DFT (PBEsol) gives a 3-atom Ag cluster on bare C54-TiSi2(001) (lowest form found, including any reaction with the surface) (remark: the same calculation in r2SCAN+rVV10 missed its lab check; may include a change of the surface itself; it reacts with the surface, and a lower structure may well be missing; the thin slab distorts; the surface is metastable, as it has a lower form) an energy released per atom when isolated adatoms aggregate into the cluster (positive if exothermic) of -0.21 eV, an energy per metal atom referenced to the bulk phase of the metal of 0.26 eV and an energy released per atom on forming the adsorbed cluster from free gas-phase atoms (positive if exothermic) of 2.83 eV.
DFT (PBEsol) predicts that Re_3 on clean GaN(10-10) (lowest form found, unreacted with the surface) (remark: the same calculation in r2SCAN+rVV10 missed its lab check; rests on an intact structure that is metastable against reacting with the surface) has an energy released per atom when isolated adatoms aggregate into the cluster (positive if exothermic) of 1.41 eV and a ΔE for detaching one adatom to infinite separation on the surface of 2.00 eV.
RPBE predicts that Sb_3 on Ru(0001) with every fcc hollow filled by H (lowest form found, unreacted with the surface) (remark: the same calculation in r2SCAN+rVV10 missed its lab check; includes the adatoms' reaction with the surface's H) has an energy released per atom when isolated adatoms aggregate into the cluster (positive if exothermic) of -0.07 eV and a ΔE for detaching one adatom to infinite separation on the surface of -0.14 eV.
rev-vdW-DF2 predicts that Pd3/4H-SiC(0001):H (one H on each top-layer Si) (lowest form found, including any reaction with the surface) (remark: the same calculation in r2SCAN+rVV10 missed its lab check; it reacts with the surface, and a lower structure may well be missing) has an energy released per atom when isolated adatoms aggregate into the cluster (positive if exothermic) of 0.61 eV, an energy per metal atom referenced to the bulk phase of the metal of 0.98 eV and an energy released per atom on forming the adsorbed cluster from free gas-phase atoms (positive if exothermic) of 3.04 eV.
RPBE predicts that cluster of 4 Pd atoms on Al(111) (lowest form found, unreacted with the surface) (remark: the same calculation in r2SCAN+rVV10 missed its lab check; a larger cell may hold a lower, longer shape; rests on an intact structure that is metastable against reacting with the surface) has an energy released per atom when isolated adatoms aggregate into the cluster (positive if exothermic) of 0.08 eV, a ΔE for detaching one adatom to infinite separation on the surface of 0.10 eV, an energy released per atom on forming the adsorbed cluster from free gas-phase atoms (positive if exothermic) of 3.79 eV and an energy required to break up into separate 2- and 2-atom clusters on the surface of 0.16 eV.
r2SCAN+rVV10 gives a 3-atom nickel cluster supported on the bare (10-10) surface of wurtzite ZnO (lowest form found, unreacted with the surface) (remark: this method missed its lab check; the intact adatom is only metastable; rests on an intact structure that is metastable against reacting with the surface) an energy released per atom when isolated adatoms aggregate into the cluster (positive if exothermic) of 0.66 eV and a ΔE for detaching one adatom to infinite separation on the surface of 0.94 eV.
r2SCAN+rVV10 predicts that cluster of 2 Sb atoms on Co(0001) (lowest form found, unreacted with the surface) (remark: this method missed its lab check) has an energy released per atom when isolated adatoms aggregate into the cluster (positive if exothermic) of 0.04 eV, a ΔE for detaching one adatom to infinite separation on the surface of 0.09 eV and an energy released per atom on forming the adsorbed cluster from free gas-phase atoms (positive if exothermic) of 4.03 eV.
RPBE predicts that cluster of 2 In atoms on Pt(111) (lowest form found, unreacted with the surface) (remark: the same calculation in r2SCAN+rVV10 missed its lab check) has an energy released per atom when isolated adatoms aggregate into the cluster (positive if exothermic) of -0.07 eV, a ΔE for detaching one adatom to infinite separation on the surface of -0.13 eV and an energy released per atom on forming the adsorbed cluster from free gas-phase atoms (positive if exothermic) of 3.19 eV.
RPBE gives Bi6 cluster adsorbed on the bare (100) surface of distorted cubic TaN (lowest form found, unreacted with the surface) (remark: the same calculation in r2SCAN+rVV10 missed its lab check; a larger cell may hold a lower, longer shape; a soft, vacancy-free slab, unlike the real crystal) an energy released per atom when isolated adatoms aggregate into the cluster (positive if exothermic) of 0.38 eV and a ΔE for detaching one adatom to infinite separation on the surface of 0.46 eV.
HSE06+D3(BJ)//r2SCAN+rVV10 predicts that a 2-atom In cluster on monolayer MoTe2 (lowest form found, unreacted with the surface) (remark: the same calculation in r2SCAN+rVV10 missed its lab check) has an energy released per atom when isolated adatoms aggregate into the cluster (positive if exothermic) of 0.00 eV, a ΔE for detaching one adatom to infinite separation on the surface of -0.01 eV and an energy released per atom on forming the adsorbed cluster from free gas-phase atoms (positive if exothermic) of 1.74 eV.
rev-vdW-DF2 predicts that a supported Rh2 cluster on low-cristobalite SiO2(101) covered with OSiMe3 at 2.4 groups/nm² and OH at 2.4 groups/nm² (lowest form found, unreacted with the surface) (remark: the same calculation in r2SCAN+rVV10 missed its lab check; an atom lies within the surface; may include a change of the surface itself; rests on an intact structure that is metastable against reacting with the surface) has an energy released per atom when isolated adatoms aggregate into the cluster (positive if exothermic) of 0.72 eV and a ΔE for detaching one adatom to infinite separation on the surface of 1.44 eV.
RPBE gives a 2-atom Zn cluster on Mo(110), with half a layer of O in threefold hollows (2×1) (lowest form found, unreacted with the surface) (remark: the same calculation in r2SCAN+rVV10 missed its lab check) an energy released per atom when isolated adatoms aggregate into the cluster (positive if exothermic) of 0.11 eV, a ΔE for detaching one adatom to infinite separation on the surface of 0.22 eV, an energy per metal atom referenced to the bulk phase of the metal of 0.28 eV and an energy released per atom on forming the adsorbed cluster from free gas-phase atoms (positive if exothermic) of 0.46 eV.
rev-vdW-DF2 gives rhenium cluster (n = 5) on a monolayer MoS2 support (lowest form found, unreacted with the surface) (remark: the same calculation in r2SCAN+rVV10 missed its lab check; the intact adatom is only metastable) an energy released per atom when isolated adatoms aggregate into the cluster (positive if exothermic) of 3.02 eV.
DFT (PBEsol) predicts that zinc cluster (n = 3) on a monolayer WS2 support (lowest form found, unreacted with the surface) (remark: the same calculation in r2SCAN+rVV10 missed its lab check) has an energy released per atom when isolated adatoms aggregate into the cluster (positive if exothermic) of 0.29 eV, a ΔE for detaching one adatom to infinite separation on the surface of 0.61 eV, an energy per metal atom referenced to the bulk phase of the metal of 1.18 eV and an energy released per atom on forming the adsorbed cluster from free gas-phase atoms (positive if exothermic) of 0.40 eV.
DFT (PBEsol) predicts that Mo_3 cluster on the clean m-WO3(001) surface (lowest form found, unreacted with the surface) (remark: the same calculation in r2SCAN+rVV10 missed its lab check; an atom lies within the surface; may include a change of the surface itself; rests on an intact structure that is metastable against reacting with the surface) has an energy released per atom when isolated adatoms aggregate into the cluster (positive if exothermic) of -0.36 eV.
r2SCAN+rVV10 gives a 2-atom W cluster on bare IrO2(110) (lowest form found, unreacted with the surface) (remark: this method missed its lab check; may include a change of the surface itself; rests on an intact structure that is metastable against reacting with the surface; the thin slab distorts) an energy released per atom when isolated adatoms aggregate into the cluster (positive if exothermic) of 0.44 eV and a ΔE for detaching one adatom to infinite separation on the surface of 0.88 eV.
DFT (PBEsol) gives a 2-atom Sb cluster on hydroxylated α-Al2O3(0001), with 15.3 bridging OH per nm² (lowest form found, unreacted with the surface) (remark: the same calculation in r2SCAN+rVV10 missed its lab check; the flat form isn't level) an energy released per atom when isolated adatoms aggregate into the cluster (positive if exothermic) of 1.37 eV, a ΔE for detaching one adatom to infinite separation on the surface of 2.73 eV and an energy released per atom on forming the adsorbed cluster from free gas-phase atoms (positive if exothermic) of 1.96 eV.
HSE06+D3(BJ)//r2SCAN+rVV10 gives a 6-atom Sb cluster on clean beta-phase Si3N4(0001) (lowest form found, unreacted with the surface) (remark: the same calculation in r2SCAN+rVV10 missed its lab check; a larger cell may hold a lower, longer shape; the surface is metastable, as it has a lower form; the flat form isn't level) an energy released per atom when isolated adatoms aggregate into the cluster (positive if exothermic) of 0.63 eV, an energy released per atom on forming the adsorbed cluster from free gas-phase atoms (positive if exothermic) of 3.88 eV and an energy required to break up into separate 4- and 2-atom clusters on the surface of -1.66 eV.
rev-vdW-DF2 gives a 2-atom Ir cluster on the bare, p(2×2)-reconstructed Ge(100) surface with buckled dimers (lowest form found, including any reaction with the surface) (remark: the same calculation in r2SCAN+rVV10 missed its lab check; may include a change of the surface itself; an atom lies within the surface; it reacts with the surface, and a lower structure may well be missing) an energy released per atom when isolated adatoms aggregate into the cluster (positive if exothermic) of 0.01 eV.